crystal & space group & case & functional & remark & result \\
\hline
CsErS2 & #194 & migration of the sulfur vacancy, ion charge: -2, path: the easiest & HSE06 on a learned potential's paths & - & activation barrier for hopping 1.30 eV \\
GeO2 & - & tungsten interstitial migration, rutile, 6+ charge state & RPA+ on r²SCAN's orbitals & r2SCAN's barrier changed by -0.87 eV from the smaller supercell to the larger, so it may not be converged in the cell's size; In r2SCAN a form with the displaced host atom further from the guest, or the host further rearranged, lies up to 0.9 eV below the lowest compact form; this method missed its lab check & [0 0 1] migration barrier 1.78 eV \\
HfZrO4 & - & Co migration by the interstitial mechanism, ordered ferroelectric, charge 0, unpaired electrons: 1 & CCSD(T) embedded in RPA+ & The program warned of embedding_open_shell_cut; this method missed its lab check & [1 0 0] migration barrier 1.66 eV \\
HfSiO4 & - & nitrogen interstitial migration, zircon-type, 3+ charge state & DFT-r2SCAN & this method missed its lab check & E_mig for diffusion in three dimensions 2.48 eV \\